DFT results

crystal	symmetry	system	functional	remark	result
reaction Ti(N(CH3)2)3Cp(g) + 1/2 [AlCl3]2(g) + 7/2 H2(g) → TiAl(s) + CpH(g) + 3 HN(CH3)2(g) + 3 HCl(g)	-	-	optB88-vdW//rev-vdW-DF2	this method missed its lab check, putting depositions too far uphill	electronic energy of reaction 5.66 eV; ΔrG at 200 °C, pi = 1 bar for every gas 4.20 eV; ΔrG at 300 °C, pi = 1 bar for every gas 3.83 eV; ΔrG at 400 °C, pi = 1 bar for every gas 3.49 eV
Cu/1H-MoSe2 free-standing monolayer with one Se2 double vacancy, both Se atoms of a column removed (one Cu atom)	-	-	HSE06+rVV10 on r2SCAN+rVV10 geometries	not checked against measurements	penetration barrier through the sheet from the landing site 2.32 eV
amorphous In-Ga-Zn-O (In:Ga:Zn = 3:2:1)	-	Ga atom (bonded to 4 O at 1.81 to 1.99 Å), defect-free, quenched sample 2	LAK on r2SCAN geometries	such values missed their lab check; a learned potential made the glass	C_Q(⁷¹Ga) 28.4 MHz
SiO2 on Si(111)	-	O atom (bonded to 2 Si at 1.62 Å with an angle of 148°; 2.5 Å from the defect's centre; 1.0 Å into the amorphous SiO2 from the interface) at interstitial H (charge +1; 0.7 Å into the Si from the interface) in a stack	r2SCAN ΔSCF on HSE06 geometries	atoms' shifts narrowly missed their lab check; one small model of the interface	O 1s BE shift vs. the same atom without the defect 0.77 eV
Be–Cs pair (neutral atoms, isolated)	-	lowest electronic state found, relative to the separate atoms	scalar-relativistic r2SCAN	not checked against measurements	interaction energy at a separation of 2.6 Å 0.372 eV; interaction energy at a separation of 2.8 Å 0.093 eV; interaction energy at a separation of 3 Å -0.038 eV; interaction energy at a separation of 3.25 Å -0.235 eV
the gas-phase dissociative ionization e⁻ + Ru(C2H4)(CO)4 → Ru(C2H4)(CO)3⁺ + CO + 2 e⁻	-	-	B2GP-PLYP-D3(BJ)//ωB97X-D3(BJ)	not checked against measurements	thermodynamic threshold energy at 0 K 9.07 eV
W	Im-3m	He trapped at a vacancy, He next to 14 W	r2SCAN+rVV10 on rescaled r2SCAN geometries	not checked against measurements	Eb of interstitial He to the vacancy (no ZPE, Eb > 0 for attraction) 4.86 eV; Eb(He–vacancy) for interstitial He (positive = bound, incl. r²SCAN ZPE) 4.86 eV
electron-impact cracking of MnBr2 gas to MnBr⁺ + Br + 2e⁻	-	-	B2GP-PLYP-D3(BJ)//ωB97X-D3(BJ)	not checked against measurements	thermodynamic threshold energy at 0 K 11.64 eV
amorphous InGaZnO4 (a-InGaZnO4)	-	O atom (bonded to 3 In; 2.70 Å from the defect) at interstitial H (charge -1; as a hydroxyl; nearest metals Zn at 2.4 Å, Ga at 2.4 Å, Zn at 2.7 Å, In at 3.1 Å and In at 3.3 Å)	LAK on r2SCAN geometries	such values missed their lab check; a learned potential made the glass; metals trap two of the electrons, and in HSE06 such forms are almost never as stable as charge +1; includes a lasting rearrangement of the glass	¹⁷O QCC (C_Q) 4.02 MHz
aluminium nitride	-	Fe(Al)–V(Al) center, in the lowest form on its migration path	r²SCAN	a rival form or path lies close; not checked against measurements	trace of the relaxation volume tensor for q = -3, EF at the VBM 9.1 Å³; relaxation volume ΔV_rel of the -3 charge state, Fermi energy at the conduction band edge -11.1 Å³
a shorted capacitor of wurtzite AlN (0001) between V-ended VN(111) electrodes	-	8 cation planes thick, rock-salt VN strained to fit the film, abrupt single-domain model	PBEsol on r2SCAN+rVV10 geometries	the same calculation in r2SCAN+rVV10 missed its lab check; the electrode is strained by up to 5.6%; an electrode reconstructed; includes any change in the interface's bonding	n-type SBH difference between polarization states (away from minus toward the electrode) -1.22 eV
Si dangling bond (backed by two O and one Si) with added F near the interface of SiO2 on Si0.75Ge0.25(110) strained to Si	-	1.4 Å into the amorphous SiO2 from interface 1	r²SCAN	one site in one model; the site was built around H, so may be tight; a lower structure may be missing; not checked against measurements	binding energy (positive if bound) relative to interstitial F 9.5 Å into the Si0.75Ge0.25 (Fermi level at the VBM of Si0.75Ge0.25) 3.72 eV; binding energy (positive if bound) relative to interstitial F 9.5 Å into the Si0.75Ge0.25 (Fermi level at mid-gap of Si0.75Ge0.25) 4.05 eV; binding energy (positive if bound) relative to interstitial F 9.5 Å into the Si0.75Ge0.25 (Fermi level at the CBM of Si0.75Ge0.25) 3.85 eV